Simulation summary

crystal & space group & case & method & remark & result \\
\hline
Si(100)-(2×1), with one OH and one H on each dimer, and every OH on the same side of the row & - & O atom (in C2H4O; bonded to C, and to Si of the surface) of reacted MeCHO (inserted into a surface Si-Si bond), coverage 0.85 per nm² & PBEsol ΔSCF on r2SCAN+rVV10 geometries & other products may be lower & O 1s binding energy (referenced to the vacuum level of the adsorbate-free surface, calibrated to one measured line) 536.18 eV \\
amorphous In-Ga-Zn oxide (In:Ga:Zn = 3:1:2) & - & O atom (bonded to 4 In at 2.11 to 2.28 Å), defect-free, quenched sample 5 & r2SCAN with semicore states & such values missed their lab check; a learned potential made the glass & oxygen-17 quadrupolar coupling C_Q -0.61 MHz \\
Mo$_3$Si (trimolybdenum silicide) & No. 223 & suspended (111)-oriented film, 0.46 nm in thickness,, 7 atomic layers, both faces Si-terminated, 300 K, current along [1-21] & PBEsol on rescaled r2SCAN geometries & not checked against measurements & width-normalised Sharvin conductance G$_{Sh}$/W 1.85 G₀/nm; ballistic conductance per unit area 0.315 ×10¹⁵ S/m²; ratio of ballistic conductance per cross-sectional area to that of the bulk 0.403; σ/σ$_{bulk}$ (same constant τ) 0.0978 \\
gaseous TeO2Br & - & name: bromodioxotellurium & ωB97X-D3(BJ) & - & distance from central Te to ligand O 1.792 Å; Te–Br interatomic distance 2.466 Å; smallest Br–Te–O valence angle 104 °; max. bond angle Br-Te-O 105 °; oxygen–tellurium–oxygen angle 115 ° \\
wz-GaN:Mg,Si with 4.17% Mg and 4.17% Si as percentages of all cation sites & - & stress-free, one quasi-random Ga44Mg2Si2N48 cell & r2SCAN+rVV10 & - & effective number of nearest neighbors of Ga 4.0; average bond length of Ga 1.943 Å; effective number of nearest neighbors of Mg 4.0; average bond length of Mg 2.034 Å; effective number of nearest neighbors of Si 4.0; average bond length of Si 1.776 Å \\
BaIn & No. 63 & r2SCAN structure, axes c < a < b & r2SCAN+SOC + Boltzmann transport with a constant relaxation time & the same calculation in r2SCAN missed its lab check on Hall coefficients for a constant mean free path; the mean Hall coefficient's sign depends on the scattering that is assumed & ordinary Hall coefficient R$_0$ at 295 K in a weak field parallel to a (negative for electron-like carriers) -10.9 ×10⁻¹⁰ m³/C; ordinary low-field Hall coefficient R$_H$ for B ∥ b at 295 K (negative for electrons) 0.655 ×10⁻¹⁰ m³/C; initial slope dρ_H/dB of the ordinary Hall resistivity at 295 K for B ∥ c (negative if electron-like) -20.2 ×10⁻¹⁰ m³/C; low-field ordinary Hall constant at 295 K, averaged over field directions (positive if hole-like) -10.2 ×10⁻¹⁰ m³/C \\
amorphous In-Ga-Zn oxide (In:Ga:Zn = 3:1:1) & - & In atom (with a share of the trapped electrons; neighbours O at 2.10, 2.13, 2.14 and 2.22 Å; nearest metal In at 3.05 Å; 1.91 Å from the defect) at an O vacancy (charge 0; the missing O was bonded to 3 In; nearest metals In at 1.9 Å, In at 1.9 Å, In at 2.0 Å, Ga at 3.5 Å and In at 3.8 Å) & HSE06 on r2SCAN geometries & such values missed their lab check, which had only other elements; a learned potential made the glass & C_Q (e²qQ/h) of ¹¹⁵In 281 MHz; asymmetry parameter of the nuclear quadrupole interaction 0.47 \\
gas-phase ion-pair formation e⁻ + Mg(NMe2)(OH) → Mg(NMe2)⁺ + OH⁻ + e⁻ & - & - & CCSD(T)//ωB97X-D3(BJ) & not checked against measurements; a ground state's spin is unsure & thermochemical threshold E$_{th}$(0 K) 9.96 eV \\
NH at the S site of a free-standing CdI2-type (1T) SnS$_2$ monolayer & - & - & dielectric-dependent range-separated hybrid r2SCAN & the defect holds the carrier little better than the perfect sheet does; such values missed their lab check & (2+/0) CTL above the VBM 0.51 eV; (2+/0) CTL below the CBM 3.08 eV; position of the +2/0 defect transition level relative to E$_{vac}$ -7.52 eV \\
the reaction SiN(C(CH3)(NCH3))(CH3)* → Me-amd* + Si* on Ni/Si-terminated NiSi(111) & - & Me-amd: N,N'-dimethylacetamidinate & harmonic transition-state theory on RPBE//rev-vdW-DF2 & the surface itself rearranges & log10 of the rate constant of the forward reaction in s⁻¹ at 200 °C 4.8; log10 of the rate constant of the forward reaction in s⁻¹ at 300 °C 6.2; log10 of the rate constant of the forward reaction in s⁻¹ at 400 °C 7.1; log10(k$_{rev}$/s⁻¹) at 300 °C, per site at unit coverages 4.8 \\
Ru(0001) slab with an ordered (2×2) overlayer of O adatoms in threefold hcp positions (¼ monolayer) & - & Br atom (bonded to 3 Ru of the surface; one of 2 alike) of reacted Br2 (split into 2 × Br (on Ru)), coverage 0.99 per nm² & r2SCAN on r2SCAN+rVV10 geometries & other products may be lower & ground-state QTAIM charge of Br -0.30 e; final-state Bader charge of Br, including the core-hole charge 0.07 e; Bader electrons gained by the adsorbate upon core-hole creation (overestimates the charge transfer) 0.66; range of initial-state Br 3d5/2 core-level shifts among like atoms (max − min) 0.20 eV \\
the gas-phase dissociative ionization e⁻ + GeCl2(SMe2) → GeCl(SMe2) + Cl⁺ + 2 e⁻ & - & - & ωB97M-V//ωB97X-D3(BJ) & not checked against measurements & thermochemical threshold E$_{th}$(0 K) 17.04 eV \\
a-InGaZnO$_4$ (low density, 5.24 g/cc) & - & O atom (bonded to 1 Ga and 3 Zn; 3.89 Å from the defect) at interstitial H (charge +1; as a hydroxyl; nearest metals Ga at 2.3 Å, Zn at 2.6 Å, Zn at 2.8 Å, Ga at 3.3 Å and In at 3.5 Å) & DFT-r2SCAN & such values missed their lab check; a learned potential made the glass & oxygen-17 quadrupolar coupling C_Q -2.19 MHz; asymmetry parameter of the nuclear quadrupole interaction 0.87 \\
isolated slab with 6 metal-atom layers built from bulk P42/nmc Hf$_{0.5}$Zr$_{0.5}$O$_2$ in the (110) orientation & - & indexed on a 3.6 × 3.6 × 5.2 Å cell, Hf and Zr in alternate planes, at +1.5% biaxial strain, bare, held to its symmetry & r2SCAN+rVV10 & not checked against measurements; keeps its phase only while its symmetry is held & distance between cation planes 1 and 2, counting inward from the surface (average of top and bottom faces) 2.569 Å; distance between cation planes 2 and 3, counting inward from the surface (average of top and bottom faces) 2.544 Å; distance between cation planes 3 and 4, counting inward from the surface (average of top and bottom faces) 2.532 Å \\
gaseous GeH2Cl & - & name: chlorogermyl radical & binary-encounter-Bethe (BEB) theory on Hartree-Fock orbitals with an ωB97M-V threshold & not checked against measurements & total ionisation cross section σ$_{ion}$ for 10 eV electrons 0.140 Å²; total ionisation cross section σ$_{ion}$ for 12 eV electrons 0.400 Å²; total ionisation cross section σ$_{ion}$ for 15 eV electrons 1.38 Å²; total ionisation cross section σ$_{ion}$ for 20 eV electrons 3.31 Å²; total ionisation cross section σ$_{ion}$ for 30 eV electrons 5.74 Å²; total ionisation cross section σ$_{ion}$ for 50 eV electrons 7.37 Å² \\
ferroelectric orthorhombic phase of HfO$_2$ with 75% Zr on cation sites, the dopants filling neighbouring cation layers perpendicular to [010] one after another & - & stress-free, Zr24Hf8O64 cell & DFT-HSE06 & - & a-axis lattice parameter 5.262 Å; unit-cell parameter b 5.052 Å; c 5.077 Å \\
gaseous W(CO)2(NO) & - & name: dicarbonyl(nitrosyl)tungsten & ωB97M-V//ωB97X-D3(BJ) & - & energy of the relaxed cation relative to the cation at the neutral geometry -0.49 eV \\
vapor-phase conversion of PtCl₂(CO) into PtH(NH₂)Cl₂(CO) via NH₃ oxidative addition & - & - & PW6B95-D3(BJ)//ωB97X-D3(BJ) & the same calculation in ωB97M-V missed its lab check on transition metals' reaction enthalpies & ΔH of reaction at 298 K 32.3 kJ mol⁻¹ \\
Si(001)-(2×1)-H surface & - & reaction Si3H8(g) + H* → SiH3* + Si2H6(g) (exchange with a surface group; the molecule's Si atom gives one of its own H atoms to the leaving group, and takes the surface's) at a surface Ge atom next to Ge, 2.36 nm² cell & transition-state theory on ωB97M-V//r2SCAN+rVV10 & not checked against measurements & log10 of the gas-surface reaction rate in s⁻¹ per free site at a reactant gas pressure of 1 Torr and 400 °C -9.5; log10 of the gas-surface reaction rate in s⁻¹ per free site at a reactant gas pressure of 1 Torr and 600 °C -6.9; log10 of the gas-surface reaction rate in s⁻¹ per free site at a reactant gas pressure of 1 Torr and 800 °C -5.2; log10 of the gas-surface reaction rate in s⁻¹ per free site at a reactant gas pressure of 1 Torr and 1000 °C -4.1; log10 k (s⁻¹) for barrier crossing from the adsorbed state, 400 °C -1.8; log10 k (s⁻¹) for barrier crossing from the adsorbed state, 600 °C 1.6 \\
Si-terminated fluorite NiSi2(111) / one sheet of graphene / Si-terminated fluorite NiSi2(111) junction & - & listed from the bottom up, matched at 3:7:3 surface cells, strained by up to 0.7%, each crystal's close-packed rows turned from the last one's by 11° then 11°, the two leads aligned, taking the sheet's zigzag rows & r2SCAN+rVV10 & the same calculation in r2SCAN missed its lab check; an idealized interface & work of adhesion (between the graphene and the upper NiSi2) 0.38 J/m² \\
a free-standing (110) film of 8 cation layers cut from monoclinic (P21/c) HfO2 & - & with 2 × (O replaced by 2 F) on each face per 38 Å² cell & one-shot HSE06 on r2SCAN+rVV10 orbitals and geometries & not checked against measurements & surface energy σ (mean of both faces, relative to the crystal and free HF and H2O at 0 K) -0.34 J m-2; relative energy (references: monoclinic P21/c bulk, free HF and free H$_2$O, 0 K) -98.8 meV per cation; formation energy of the F-substituted slab from the clean slab and HF with loss of H$_2$O, per O replaced by 2 F (negative if favourable) -2.187 eV; ionization energy shift with respect to the bare film (referenced to the bulk band edge, average of both faces) 3.64 eV \\
InPd & No. 221 & r2SCAN structure & r2SCAN + Boltzmann transport with a constant mean free path & this method missed its lab check & 295 K Hall concentration (unsigned, from the mean Hall coefficient) 9.62 ×10²² cm⁻³; μ$_{Hall}$/ℓ (T = 295 K, MFP ℓ in nm) 0.717 cm2/V·s \\
monoclinic ZrO2 & P21/c & interstitial Ti, with the pure elements as reservoirs & DFT-HSE06 & a lower state may be missing; a hybrid suits this metal reservoir poorly; not checked against measurements & defect formation energy E^f for a mid-gap Fermi level -1.19 eV; most stable charge state with the Fermi level at midgap 3 e; E$_f$(q = +4, E$_F$ = E$_{VBM}$) -11.63 eV; E$_f$(q = +3, E$_F$ = E$_{VBM}$) -9.09 eV; E$_f$(q = +2, E$_F$ = E$_{VBM}$) -5.86 eV; E$_f$(q = +1, E$_F$ = E$_{VBM}$) -1.76 eV \\
a-SiCN:H (39 at.% H, Si$_{36}$N$_{22}$C$_{28}$H$_{54}$) & - & reaction Si-CH3 + HCl → Si-Cl + CH4 of one molecule with one Si-CH3 bond, at one 1.87 Å bond picked for a low transition state and for a low product, with the attacked Si bonded to 2 N and 2 C, and the leaving C to 3 H and 1 Si at angles of 110°, 111° and 113° to the bond, before the molecule comes & r2SCAN+rVV10 & the glass is a bond-switching model & Bader charge on the attacked Si atom 2.95 e; partial charge (Bader) on the leaving C -0.74 e \\
amorphous phase of In-Ga-Zn-O with 4:2:3 cation stoichiometry & - & In atom (bonded to 6 O; 3.61 Å from the defect) at interstitial H (charge -1; as a hydroxyl; nearest metals Zn at 2.4 Å, Zn at 2.6 Å, Ga at 2.7 Å, In at 2.8 Å and In at 2.8 Å) & LAK on r2SCAN geometries & such values missed their lab check, which had only other elements; a learned potential made the glass; metals trap two of the electrons, and in HSE06 such forms are almost never as stable as charge +1; the sign means little, as η is near 1 & C_Q (e²qQ/h) of ¹¹⁵In -182 MHz \\
TiO$_2$ (titanium(IV) oxide) & No. 136 & (110)-oriented surface, rutile-type structure, 16.3 Å slab, relaxed in the 1×1 cell, cut between atomic planes 0.71 Å apart, with O outermost on both sides, for the Ti atom 1.42 Å below the outermost atom & DFT-r2SCAN & may depend on the slab's thickness & outward relaxation relative to the bulk-terminated position -0.17 Å; displacement parallel to the surface from the ideal bulk site 0.01 Å; q$_{Bader}$ 2.32 e; d$_{min}$(Ti-O) 1.806 Å \\
surface reaction CH$_3$O* → CH$_3$* + O* on the Al-terminated γ-TiAl(110) surface & - & - & harmonic transition-state theory on RPBE//rev-vdW-DF2 & may include the slab's own magnetism; the program warned about an electronic state & log10 of the rate constant of the forward reaction in s⁻¹ at 200 °C 1.3; log10 of the rate constant of the forward reaction in s⁻¹ at 300 °C 3.5; log10 of the rate constant of the forward reaction in s⁻¹ at 400 °C 5.1 \\
oxygen vacancy in amorphous In–Ga–Zn–O (In:Ga:Zn = 1:3:2) & - & mean over 4 sites with 3 Ga around the O site & DFT-HSE06 & a learned potential made the glass; not checked against measurements; the RPA puts such levels lower in energy & (2+/0) CTL below the CBM -0.13 eV; energy separation E$_C$ − E$_T$ for the +2/0 transition, each charge state having made any downhill hop -0.10 eV \\
amorphous InZnO_x (In/Zn = 1/5) & - & Zn atom (bonded to 4 O at 1.93 to 2.10 Å), defect-free, quenched sample 1 & r2SCAN with semicore states & such values missed their lab check; a learned potential made the glass; the sign means little, as η is near 1 & ⁶⁷Zn quadrupolar coupling constant C_Q -20.9 MHz \\
Br⁺ fragment ion production via e⁻ + CClBr$_2$I → CClBrI + Br⁺ + 2e⁻ in the gas phase & - & - & B2GP-PLYP-D3(BJ)//ωB97X-D3(BJ) & this method's mean absolute error is over its lab check's limit & thermochemical threshold E$_{th}$(0 K) 13.88 eV \\
Zn-doped Σ13 (431)[$\bar{1}$11] symmetric tilt grain boundary in bcc Mo & - & one solute atom per 1.01 nm² & DFT-r2SCAN & this method missed its lab check & segregation energy at the most stable site, relative to a substitutional site in bulk Mo (negative = favorable segregation) -0.43 eV \\
the aqueous conversion of [Ti(H2PO2)(OH)3(H2O)2] (distorted octahedral, singlet, ligand bound by 1 O) to [Ti(H2PO2)(OH)3] (tetrahedral, singlet, ligand bound by 1 O) & - & balanced by liquid water; ligand, in any protonation state: hypophosphite & LC-ωPBE-D3(BJ)/SMD//B3LYP-D4 with no outer waters & not checked against measurements & Gibbs energy change under standard-state conditions at 25 °C 6.7 kJ mol⁻¹ \\